{"compound": "SiH2(CH3)2(a) → SiH2CH3(a) + CH3(a) on the platinum (111) surface", "method": "harmonic transition-state theory on r²SCAN+rVV10//rev-vdW-DF2", "remark": "the same calculation in rev-vdW-DF2 missed its lab check on barriers; the path may rise further; it probably has a faster way to split; only an estimate, as no saddle converged; a reactant or product has no intact minimum; further bonds break past the saddle", "log10 of the backward rate constant in s⁻¹ (300 °C, per site at unit coverages)": 0.7}
{"compound": "the reaction SiH3Cl* → SiH3* + Cl* on Ru/Si-terminated CsCl-type RuSi(110) precovered with 12.3 F per nm²", "system": "0.97 nm² cell", "method": "harmonic transition-state theory on rev-vdW-DF2", "remark": "this method missed its lab check on clean surfaces' barriers; the surface itself rearranges; the layer rearranges into a lower form than its reference; the layer has a lower arrangement that the search missed; the barrier may be far too high, as the path may not begin at the reactant's lowest pose; counts from the reactant's rearranged layer; the top may be too high, as its layer is in a higher form than the reactant's; may include a further rebuilding of the surface; only an estimate, as no saddle converged", "log10 of the backward rate constant in s⁻¹ (300 °C, per site at unit coverages)": 3.1}
{"compound": "the reaction Co(CO)3(NO)* → Co(CO)3* + NO* on Co/Si-terminated CoSi2(110)", "method": "harmonic transition-state theory on r²SCAN+rVV10//rev-vdW-DF2", "remark": "the same calculation in rev-vdW-DF2 missed its lab check on barriers; the saddle has no imaginary mode on a rigid slab; it probably has a faster way to split", "log10 of the backward rate constant in s⁻¹ (300 °C, per site at unit coverages)": 7.4, "log10 of the reaction probability per collision from the gas (300 °C)": 0.0}
{"compound": "reaction IrCp(CO)2* → Ir(cyclo[CCHCHCHCH])(CO)2* + H* on Ir(211)", "method": "harmonic transition-state theory on optB88-vdW//rev-vdW-DF2", "remark": "the same calculation in rev-vdW-DF2 missed its lab check on barriers; an adsorbate's ring lies on the surface, and has nearly left its metal; it probably has a faster way to split", "log10 of the backward rate constant in s⁻¹ (300 °C, per site at unit coverages)": 1.7}
{"compound": "the reaction Si3H8* → SiH3SiH2* + SiH3* on Si-terminated tetragonal MoSi2(112) precovered with 1.8 C6H6 per nm²", "system": "1.65 nm² cell", "method": "harmonic transition-state theory on r²SCAN+rVV10//rev-vdW-DF2", "remark": "the same calculation in rev-vdW-DF2 missed its lab check on clean surfaces' barriers; an adsorbed state may be short-lived; only an estimate, as no saddle converged", "log10 of the backward rate constant in s⁻¹ (300 °C, per site at unit coverages)": -2.9}
{"compound": "breakdown of CNH2 already adsorbed on Si/Ti-terminated Ti5Si3(0001) into NH2* and adsorbed C", "method": "harmonic transition-state theory on r²SCAN+rVV10//rev-vdW-DF2", "remark": "the same calculation in rev-vdW-DF2 missed its lab check on barriers; run without spin, with rev-vdW-DF2's change with spin added; the program warned about an electronic state; an adsorbed atom has sunk below the surface; a lower path, on which other bonds change too, may exist", "log10 of the backward rate constant in s⁻¹ (300 °C, per site at unit coverages)": -27.2}
{"compound": "reaction Ru(CH3C(O)CHC(CH2)O)(acac)(CO)2* → Ru(acac)(CO)2* + CH3C(O)CHC(CH2)O* on Ru(0001)", "system": "acac: acetylacetonate", "method": "harmonic transition-state theory on r²SCAN+rVV10//rev-vdW-DF2", "remark": "the same calculation in rev-vdW-DF2 missed its lab check on barriers; a ligand is bound by another atom than usual; the barrier may be far too high, as the top wasn't joined to the reactant; no saddle, as the path falls straight to the products", "log10 of the backward rate constant in s⁻¹ (300 °C, per site at unit coverages)": 3.5}
{"compound": "ligand-dissociation step W((CH3)3CN)* ⟶ W* + (CH3)3CN* at the W(110) surface", "method": "harmonic transition-state theory on r²SCAN+rVV10//rev-vdW-DF2", "remark": "the same calculation in rev-vdW-DF2 missed its lab check on barriers", "log10 of the backward rate constant in s⁻¹ (300 °C, per site at unit coverages)": 2.9}